Simulation summary

Within DFT-PBE, ZrNiSb (Pnma, orthorhombic) is found to have a volume of 18 Å³/atom.
Within DFT-r2SCAN, Tb3Ga2 (I4/mcm, tetragonal) is found to have a volume of 25 Å³/atom.
Within r2SCAN+U, MnV2O7 (C2/m, monoclinic) is found to have an enthalpy of formation of -2.1 eV/atom.
Within DFT-PBE, NiBSe (P213) is found to have a volume of 13 Å³/atom.
CsBrF2 (P4/mmm) was studied in DFT-r2SCAN, where its enthalpy of formation equals -1.9 eV/atom.
USc2Zr2Pt5 (Cmcm, orthorhombic) was studied in DFT-r2SCAN, where its volume equals 20 Å³/atom.
Within HSEsol, RbLiZnS2 (I-4m2) is found to have a theoretical direct band gap of 3.69 eV, a density ρ of 3.51 g/cc and a ΔE vs. competing phases of -38 meV atom⁻¹.
Mn2OI2 (I4/mmm, tetragonal) (transition: Néel) was studied in r2SCAN+U+rVV10 fit to orders, Monte Carlo, where its T_N from exchange constants fitted to spin-configuration energies equals 201 K.
CeCu3Co4O12 (Im-3, cubic) was studied in r2SCAN+U, where its volume equals 9 Å³/atom.
AgTe3I (Pmna, orthorhombic) was studied in r2SCAN+D3, where its enthalpy of formation equals -0.1 eV/atom.
Gd2TeSe2 (Immm, orthorhombic) was studied in r2SCAN+rVV10, where its maximum magnetic moment on an individual atom equals 6.99 μ_B, its saturation magnetization equals 0.00 T and its energy of the lowest non-ferromagnetic order relative to the ferromagnetic state equals -6 meV per magnetic atom.
KNaGa2H6 (P-31c, trigonal) was studied in DFT-r2SCAN, where its density ρ equals 2.11 g/cc, its ΔE vs. competing phases equals 30 meV atom⁻¹ and its energy of cohesion equals 2.37 eV/atom.
cubic Zr2C was studied in DFT-PBE, where its bulk modulus B_0 equals 128 GPa.
Within r2SCAN0, Cs2NaErF6 (Fm-3m) (remark: 4f levels left out) is found to have a theoretical direct band gap of 10.66 eV.
RbBeVO4 (F-43m, cubic) was studied in DFT-r2SCAN, where its net magnetization equals 0.0 μB per atom.
Within DFT-r2SCAN, La2CoGeSb (P4/nmm, tetragonal) (remark: the magnetic order is undecided) is found to have a net magnetization of 0.4 μB per atom.
Within r2SCAN+rVV10, KNaPdS2 (Pmmn, orthorhombic) is found to have a net magnetization of 0.0 μB per atom.
Within r2SCANh, Na2SiO3 (Cmc21, orthorhombic) is found to have a theoretical direct band gap of 5.84 eV and a density ρ of 2.67 g/cc. As measured, it has a density of 2.614 g/cm³.
EuB2O4 (C2/c, monoclinic) was studied in DFT-r2SCAN, where its theoretical energy gap equals 0.3 eV.
K2WTcO6 (P-6m2, hexagonal) was studied in DFT-r2SCAN, where its density ρ equals 5.56 g/cc, its ΔE vs. competing phases equals 61 meV atom⁻¹ and its energy of cohesion equals 5.40 eV/atom.
CrZn (P4/mmm, tetragonal) was studied in DFT-PBE, where its density ρ equals 6.98 g/cc, its ΔE vs. competing phases equals 115 meV atom⁻¹, its energy of cohesion equals 2.50 eV/atom and its Fermi-level density of states equals 0.37 per eV per atom.
GdVB4 (Cmmm) was studied in DFT-r2SCAN, where its volume equals 10 Å³/atom.
ThTi2O6 (C2/c, monoclinic) was studied in DFT-PBE, where its density ρ equals 6.32 g/cc, its ΔE vs. competing phases equals 16 meV atom⁻¹ and its energy of cohesion equals 7.27 eV/atom. In experiments on ThTi2O6 (C2/c), the density is 6.462 g/cm³ (α, single crystal, from lattice constants, X-ray).
RbK4Cl5 (Pmmm, orthorhombic) was studied in r2SCAN+rVV10, where its volume equals 33 Å³/atom.